MoNi4Ru (C2/m, No. 12) was studied in r²SCAN, where its formation energy from the elements equals 0.0 eV/atom.
AgBiTi4 (Cmmm, No. 65) was studied in r²SCAN, where its electronic DOS at the Fermi energy equals 0.54 per eV per atom.
Within r²SCAN, Al2NiZr6 (P-62m, No. 189) is found to have a 450 nm reflectance of 52 %, a 550 nm reflectance of 53 %, a 633 nm reflectance of 58 % and a 650 nm reflectance of 57 %.
Within r2SCAN+rVV10, Bi2LaRh (I4/mmm, No. 139) is found to have a Rh spin moment magnitude (with SOC) of 0.47 μ_B and a net spin moment with SOC of 0.53 μB per formula unit.
C32H22Cd2N6O14 (P-1, No. 2) was studied in r2SCAN+rVV10, where its incompressibility equals 16 GPa.
F8Ni2Pt (C2/m, No. 12) was studied in r2SCAN+U, where its average Bader charge of Ni equals 1.53 e, its average Bader charge of Pt equals 2.06 e and its average Bader charge of F equals -0.64 e.
Within HSE06, Bi2InO6Sr (R3, No. 146) is found to have a computed band gap of 0.0 eV.
Mn2Na6O15V4 (P2/c, No. 13) was studied in r2SCAN+U, where its slope of Eg versus pressure equals -51.4 meV/GPa, its computed band gap volume deformation potential equals 3.28 eV, its computed slope of the minimum direct gap vs. ln(V/V0) equals 3.27 eV, its d ln μ/d ln V of the magnetic moment μ equals -0.03 and its modulus of hydrostatic compression equals 63.9 GPa.
Within r²SCAN, As2PSr (C2/m, No. 12) is found to have a stiffness coefficient c11 of 87.8 GPa, a stiffness coefficient c12 of 33.2 GPa, a stiffness coefficient c13 of 32.8 GPa, a stiffness coefficient c22 of 103 GPa, a stiffness coefficient c23 of 10.7 GPa and a stiffness coefficient c33 of 74.0 GPa.
Within r²SCAN, Ag2Al3Ba (P6/mmm, No. 191) is found to have a shear modulus of 41.1 GPa, an elastic modulus (E) of 103 GPa, a Poisson ratio of 0.25, a theoretical density of 5.59 g/cc, a modulus of hydrostatic compression of 67.9 GPa and an elastic anisotropy index Aᵁ of 0.12.
TaSe2 (R-3m) was studied in r2SCAN+rVV10, where its ε1 at 633 nm equals -0.80 and its imaginary permittivity ε″ at 633 nm equals 4.1.
Within r²SCAN, As4BaCuHf2 (Cmcm, No. 63) is found to have a Vzz at the Ba nucleus of 3.49 ×10²¹ V/m², an EFG asymmetry parameter η at the Ba site of 0.74, a Ba quadrupolar coupling magnitude of 19.9 MHz, a highest NQR transition frequency for Ba of 10.8 MHz, a Vzz at the Hf nucleus of 2.40 ×10²¹ V/m² and an EFG asymmetry parameter η at the Hf site of 0.65.
KTlNpCl6 (P-31c) was studied in r2SCAN+U, where its Np–Cl nearest-neighbor distance equals 2.62 angstrom, its K–Cl nearest-neighbor distance equals 3.14 angstrom and its Tl–Cl nearest-neighbor distance equals 3.22 angstrom.
Within r²SCAN, Mg3Ru2Y2 (C2/m, No. 12) is found to have an yttrium 4d occupation number per atom of 2.1, an EF-referenced center of mass of the occupied Y 4d partial DOS of -1.88 eV, a ruthenium 4d occupation number per atom of 7.7 and an EF-referenced center of mass of the occupied Ru 4d partial DOS of -1.98 eV.
Within r2SCAN+rVV10, B2NpO6 (C2, No. 5) is found to have a formation energy from the elements of -2.8 eV/atom.
C13H21ClO4 (P-1) was studied in r2SCAN+rVV10, where its H–O nearest-neighbor distance equals 0.98 angstrom, its C–H nearest-neighbor distance equals 1.09 angstrom, its C–O nearest-neighbor distance equals 1.22 angstrom, its shortest C–C bond length equals 1.50 angstrom and its C–Cl nearest-neighbor distance equals 1.83 angstrom.